Simulation summary

formula  symmetry  case  theory  remark  result
KNa2VSe4  I-42m  -  PBEsol  -  CBM effective mass 0.90 m_0
fcc Rn  -  started as R-3m  BEEF-vdW  -  G$_{Hill}$ 1.30 GPa; VRH Young's modulus 3.40 GPa; elastic stiffness constant C$_{11}$ 3.90 GPa; elastic stiffness constant C$_{12}$ 2.54 GPa; elastic stiffness constant C$_{44}$ 1.99 GPa
TiSnPtS$_{6}$  #163  -  LDA  doubtful: it includes the strain energy of another functional's geometry  enthalpy of formation -0.75 eV atom⁻¹
Al2Si2P3Br3  -  sheet  HSE06  doubtful  electron affinity χ 3.33 eV
La$_{4}$Zn$_{4}$Al$_{3}$In  #6  -2.25% uniaxial strain along [100], other dimensions held  r²SCAN+SOC  -  density of states within about 0.4 eV of the Fermi energy 0.514 states/eV per atom
La$_{2}$HfRh$_{4}$Si$_{3}$  #115  -  PET-MAD-S 1.6 (machine-learned potential)  -  mean atomic volume 18.3 Å3/atom
BaPb$_{5}$ZrO$_{8}$  #71  -  MACE-MPA-0 (machine-learned potential)  -  mean atomic volume 19.3 Å3/atom
Sr$_{2}$Ca$_{2}$Sb$_{2}$Se  #139  on the lattice of Ba2Ca2Sb2Se  WC  -  directionally averaged hole effective mass (harmonic mean) 0.221 m_0
Nb$_{4}$Li$_{3}$  #191  -  r²SCAN+rVV10  -  enthalpy of formation 0.46 eV atom⁻¹
NbPt$_{7}$  #225  -  MACE-MPA-0 (machine-learned potential)  -  enthalpy of formation -0.29 eV atom⁻¹
LiZn$_{2}$ScO$_{4}$  #39  -  AM05  doubtful: it includes the strain energy of another functional's geometry  enthalpy of formation -2.17 eV atom⁻¹
Sr$_{5}$Bi$_{2}$OSe  #123  -  DSH  -  calculated direct gap E$_{g}$,dir 1.511 eV
Li$_{2}$MnSiSe$_{4}$  #121  -  r²SCANh  -  calculated E$_{g}$ 2.85 eV
YScCS  #186  -  r²SCAN  -  calculated direct gap E$_{g}$,dir 0.722 eV
Mn$_{2}$FeAl$_{3}$  #123  -  SOGGA  doubtful: it includes the strain energy of another functional's geometry  enthalpy of formation -0.28 eV atom⁻¹
CoPd2  Pnma  -  PET-OMat-S (machine-learned potential)  -  mean atomic volume 14.0 Å3/atom
NaSnBi  #186  on the lattice of NaSnSb  HSE06  -  calculated E$_{g}$ 0.00 eV
CH4  I-43m  at 1 GPa  HSE06+D3  -  CBM effective mass 0.63 m_0
Nb$_{11}$Mo  #65  -  HSE12s  -  calculated E$_{g}$ 0.00 eV
Sc$_{3}$Rh$_{2}$Ag$_{3}$  #189  -  PBEsol  -  mean atomic volume 17.7 Å3/atom
TaTi$_{2}$O$_{6}$  #162  P-31m order with 33% unlike pairs  MACE-MPA-0 (machine-learned potential)  -  bulk modulus K 128 GPa
MgIn$_{2}$SiN$_{4}$  #121  -  HSE06  -  lattice constant a 4.782 Å; lattice constant c 9.003 Å; ρ$_{calc}$ 5.455 g/cm³; average nearest-neighbor distance 1.902 Å; minimum first-shell distance around Si 1.762 Å; distance from Si to its farthest first-shell neighbor 1.762 Å
Ag$_{5}$Al$_{2}$  #139  at 2.5 GPa  PBEsol+SOC  -  mean atomic volume 15.8 Å3/atom
bromine (Br)  #12  -  r²SCAN+D3(BJ)  doubtful  conventional unit cell angle β 116.2 deg